Simulation summary

GGA-PBEsol predicts that Ni3Sn [No. 139] has a lowest zone-centre optic mode frequency (negative when imaginary) of 160.8 cm^-1.

GGA-PBEsol predicts that BaMgPd2Zn2 [No. 164] (biaxial ε∥ = -0.5%, (11-20) plane) has a lowest zone-centre optic mode frequency (negative when imaginary) of 61.49 cm^-1.